compound & symmetry & case & method & remark & surface energy [J/m2] \\
\hline
Pd$_8$Ge$_2$Si & C2/m & (11-1) surface & r2SCAN & - & 1.47 \\
Na$_2$MgSnTe$_4$ & I-42m & (100) surface & r2SCAN+rVV10 & - & 0.26 \\
chalcopyrite AgGaS$_2$ & - & (110) surface & r2SCAN & - & 0.46 \\
FePO$_4$ & Imma & (100) surface & r2SCAN+U & - & 0.90 \\
chalcopyrite-type NaPN$_2$ & - & (110) surface & r2SCAN & - & 1.55 \\
Mn3Au11 & C2/m & (11-1) surface & r2SCAN & - & 1.21 \\
BeCdSn$_2$As$_4$ & I-4 & (101) surface & r2SCAN & may be polar & 0.77 \\
ZnCo$_2$S$_4$ & Fd-3m & (110) surface, spin-unpolarized & r2SCAN & - & 1.19 \\
BaAl2Si2O8 & P-3 & (0001) surface & r2SCAN & - & 0.66 \\
ferroelectric LiNbO$_3$ & - & (01-12) surface & r2SCAN & - & 0.89 \\
Ru$_5$Si$_3$ & Pbam & (031) surface & r2SCAN & - & 2.34 \\
Ba$_2$Si$_5$N$_8$ & Pmn2$_1$ & (101) surface & r2SCAN & may be polar & 1.97 \\
In$_8$BiAs$_7$ & F-43m & (111) surface & r2SCAN & - & 0.71 \\
petedunnite (CaZnSi$_2$O$_6$) & - & (11-1) surface & r2SCAN & - & 1.04 \\
LaHg$_2$Te & Cmcm & (010) surface & r2SCAN+rVV10 & - & 0.65 \\
MgSnAsP & I2$_1$2$_1$2$_1$ & (110) surface & r2SCAN & - & 0.73 \\
TiW7 & R-3m & (01-18) surface & r2SCAN+rVV10 & - & 3.74 \\
La$_4$O & Pm-3m & (221) surface & r2SCAN+rVV10 & - & 0.98 \\
Cu$_5$Ge & R32 & (11-20) surface & PBEsol & - & 1.30 \\
SrZn$_4$Ge$_2$ & Cmmm & (041) surface & r2SCAN & - & 0.60 \\
DyMgPd & P-62m & (20-21) surface & r2SCAN & - & 1.13 \\
PbPo & Fm-3m & (211) surface & r2SCAN+rVV10 & - & 0.45 \\
wurtzite MgTe & - & (11-20) surface & r2SCAN & - & 0.35 \\
Li5NbO5 & C2/m & (11-1) surface & r2SCAN & - & 0.60 \\